Zr₃VS₈ (space group R3̄m, #166), two-dimensional crystal, 1 layer | DFT-PBEsol (remark: doubtful: it includes the strain energy of another functional's geometry) | formation energy: -1.33 eV per atom
Nb₂W₄PtAl (space group Pm, #6) | DFT-PBEsol | formation energy: -0.13 eV per atom
Sr6SiSn2 (space group P-62m) | DFT-r2SCAN | formation energy: -0.62 eV per atom
ordered Ca₃Ga₀.₅Al₀.₅ (space group I4/mmm, #139) | vdW-DF3-opt1 (remark: doubtful: it includes the strain energy of another functional's geometry) | formation energy: -0.19 eV per atom
ordered FePd₂Se₁.₅S₀.₅ (space group Cm, #8) | DFT-HSE06 (remark: doubtful: it includes the strain energy of another functional's geometry) | formation energy: -0.08 eV per atom
V4MoIr5 (space group P4/mmm) | r2SCAN+SOC (remark: doubtful: it includes the strain energy of another functional's geometry) | formation energy: -0.51 eV per atom
TaNb (space group R-3m) | MACE-MPA-0 (machine-learned potential) | formation energy: 0.16 eV per atom
CrAsTe (space group P2₁3, #198) | PET-OMat-S (machine-learned potential) | formation energy: -0.14 eV per atom